Simulation summary

Crystal, Space group, System, Method, Result
3R-NbSe2, #160, -, vdW-DF-cx, density of electronic states g(E) within roughly 0.2 eV on either side of the Fermi level 0.908 states/eV per atom; ⟨v_F⟩ 2.534 10⁵ m/s
cubic NTaZr3, #221, -, DFT-HSE06, density of electronic states g(E) within roughly 0.2 eV on either side of the Fermi level 0.471 states/eV per atom; Voigt–Reuss–Hill shear modulus 97.64 GPa; Young's modulus (Voigt–Reuss–Hill average) 244.5 GPa; second-order elastic constant C11 268.3 GPa; second-order elastic constant C12 112.5 GPa; second-order elastic constant C44 113.6 GPa
cubic AuNTi3, #221, +1% biaxial strain parallel to (001), DFT (LDA), density of electronic states g(E) within roughly 0.2 eV on either side of the Fermi level 1.123 states/eV per atom; highest spin moment of any atom 0.000 Bohr magnetons
monoclinic C2Ge3Pb5, #8, -, r2SCAN+rVV10, density of electronic states g(E) within roughly 0.2 eV on either side of the Fermi level 0.126 states/eV per atom
hexagonal PTiV, #189, -, PBEsol+SOC, density of electronic states g(E) within roughly 0.2 eV on either side of the Fermi level 1.246 states/eV per atom
tetragonal SiTa, #109, with the lattice vectors of TaAs, DFT-PBEsol, density of electronic states g(E) within roughly 0.2 eV on either side of the Fermi level 0.868 states/eV per atom; ⟨v_F⟩ 2.380 10⁵ m/s
cubic AlNi2Ta, #225, +0.5% biaxial strain parallel to (001), WC, density of electronic states g(E) within roughly 0.2 eV on either side of the Fermi level 0.586 states/eV per atom; ⟨v_F⟩ 3.609 10⁵ m/s
Heusler Co2FeGe, -, [110] axis strained uniaxially by +1.2%, LAK, density of electronic states g(E) within roughly 0.2 eV on either side of the Fermi level 0.147 states/eV per atom; spin polarisation of the electronic states near the Fermi level 99.33 %; highest spin moment of any atom 3.134 Bohr magnetons
tetragonal Ca2Ge2RhRu, #115, -, r2SCAN-L, density of electronic states g(E) within roughly 0.2 eV on either side of the Fermi level 0.489 states/eV per atom
tetragonal Al2AuNi3Ti2, #115, -, DFT-r2SCAN, density of electronic states g(E) within roughly 0.2 eV on either side of the Fermi level 0.756 states/eV per atom
orthorhombic Mn2TaTi4V3, #38, -, r2SCAN+SOC, density of electronic states g(E) within roughly 0.2 eV on either side of the Fermi level 1.258 states/eV per atom
orthorhombic CuNb2Ru, #65, -, DFT-r2SCAN, density of electronic states g(E) within roughly 0.2 eV on either side of the Fermi level 0.761 states/eV per atom; ⟨v_F⟩ 4.691 10⁵ m/s; direction-averaged Drude plasma frequency 5.959 eV; direction-averaged ρλ 7.938 10⁻¹⁶ Ω m²